Computed values

Crystal, Case, Method, Remark, Electron affinity (EA) [eV]
SnPtS2Se2, 2D form, DFT (PBEsol), -, 4.70
BiSbSe3, "2D form, uniaxial Δa/a0 = +2% at fixed transverse dimensions, with a the shortest lattice vector", HSE06@PBE, doubtful, 5.03
GeS, "2D form, under an in-plane biaxial strain of +1.5%", DFT (r2SCAN), -, 3.24
GeYSbTe4, 2D form, DFT (PBEsol), doubtful, 3.76
WMoSeS2Te, 2D form, DFT (PBEsol), doubtful, 4.50
GeSb2Se2Te2, "2D form, uniaxial strain εxx = +1.5%, x ∥ shortest lattice vector", rVV10, doubtful, 5.71
CoSBr, 2D form, rev-vdW-DF2, -, 5.85
NbSI2, 2D form, hybrid DFT (HSE06), -, 4.58
ordered HfS0.5Se1.5, 2D form, MS2, -, 5.12
GeSb2Se4, "2D form, uniaxially strained in-plane by -2%, normal to a shortest lattice vector", DFT (r2SCAN), doubtful, 4.56
WSeTe, "2D form, under an in-plane biaxial strain of +1.2%", DFT (LDA), doubtful, 4.19
Sb2AsPS8, 2D form, r²SCAN+D4, -, 4.61
GaS, sheet, DFT (PBE), -, 3.94
CaHI, "2D form, cell parameters taken from CaHBr", DFT (PBE), -, 2.95
GeSSe, "2D form, under an in-plane biaxial strain of +3%", hybrid DFT (HSE06), doubtful, 5.81
ZrSnS4, "2D form, cell parameters taken from ZrSnSe4", DFT (PBE), -, 6.29
SnSe2, "2D form, under an in-plane biaxial strain of +0.5%", RPBE, -, 4.92
MgPbO2, "sheet, +1% biaxial strain in its plane", HSE06@PBE, doubtful, 2.04
HfPtSe2Te2, "sheet, +1.5% biaxial strain in its plane", DFT (LDA), doubtful, 4.86
NaBiCl4, "sheet, +4% biaxial strain in its plane", HSE06@PBE, -, 4.54
Sc2In2SeTe5, 2D form, PW91, doubtful, 5.20
ordered InSe0.75S0.25, "2D form, under an in-plane biaxial strain of +1%", DFT (PBE), doubtful, 4.64
W2Mo2S5Se3, "sheet, +3.6% uniaxial strain in its plane, at right angles to a shortest lattice vector, other dimensions held", HSE06@PBE, doubtful, 3.65
As4Se4BrClI2, "2D form, uniaxial Δa/a0 = +2.25% at fixed transverse dimensions, with a the shortest lattice vector", DFT (PBEsol), "doubtful: the k-points may have missed a band edge, or a crossing of bands", 4.24
ordered SnS0.5Se0.5, "2D form, cell parameters taken from Ge2SSe", DFT (LDA), -, 3.45
InGe2SbS5, 2D form, BLYP, doubtful, 4.27
ZrSSe, sheet, HSE06@PBE, -, 4.64
SnSSe, "2D form, under an in-plane biaxial strain of +2.4%", SCAN, doubtful, 5.21
SnS2, sheet, HSE06@PBE, -, 4.88
NiCl2, 2D form, DFT (PBEsol), -, 5.36
GeBiSbTe4, sheet, LAK, doubtful, 4.13
Bi3SbS6, sheet, PW91, doubtful, 5.23